DFT results

Formula & System & Functional & Remark & ΔE_B(O 1s, initial state) with respect to the pristine-film O average [eV] & O 1s binding energy shift in the initial-state approximation, relative to the same atom without the defect [eV] \\
\hline
low-density a-InGaZnO4 (ρ = 4.75 g/cm³) & O atom (bonded to 2 In and 1 Ga; to 2 In, 1 Ga and 1 Zn without the defect; 2.93 Å from the defect) at an O vacancy (charge +2; the missing O was bonded to 2 In, 1 Ga and 1 Zn; nearest metals Ga at 2.1 Å, In at 2.2 Å, In at 2.7 Å, Zn at 2.9 Å and Ga at 3.1 Å) & DFT (r2SCAN) & not checked against measurements; a learned potential made the glass; includes a lasting rearrangement of the glass; without the cell's charged background, about 0.2 eV higher per unit of positive charge; with the core hole its sign may differ & 0.31 & -0.17 \\